Task: estimate the DFT-PBE result for Cu5W [P6322] (P = 12 GPa).
Answer: volume 12.0 Å³/atom

Task: estimate the DFT-PBEsol result for NbBiZn2N4 [Pm].
Answer: mean electron effective mass 0.61 m_e

When unstrained SiC (6H, P63mc) is measured, the electron mass is 0.61 m_e.
Q: What does DFT-PBE give for 19H-SiC [P3m1] (+1% biaxial strain in the (10-10) plane, other dimensions held)?
A: The mean electron effective mass is 0.40 m_e.

Q: What does DFT-PBEsol give for ordered W0.5Mo0.5Si2 [P2] ((001) plane strained biaxially by +1.5%)?
A: The longest distance from Si to its first shell of neighbours is 2.727 Å and the strain normal to the (001) plane is -0.910 %.